First-principles data

With r²SCAN+rVV10, we obtain for the reaction Al* + 3 F* + HCOOH(g) → Al vacancy + AlF2(HCOO)(g) + HF(g) at a top Al atom (originally bonded to 5 F) on amorphous AlF3 (a-AlF3) (surface area of 1.39 nm² per cell) (remark: this method missed its lab check on which materials etch; one site of one small amorphous model) a ΔE_rxn per atom removed (overall reaction) of 4.04 eV.
Calculations on the reaction Al* + 3 F* + 3 SiH4(g) → Al vacancy + AlH3(g) + 3 SiH3F(g) at a top Al atom (originally bonded to 2 O and 2 F) on non-crystalline Al2O3 with 7.2 F atoms per square nanometre (surface area of 1.11 nm² per cell) with rev-vdW-DF2//r²SCAN+rVV10 (remark: r2SCAN+rVV10 missed its lab check on which materials etch; one patch of a glass that a learned potential made; the surface is metastable, as it has a lower form) yield a ΔE_rxn per atom removed (overall reaction) of 4.57 eV.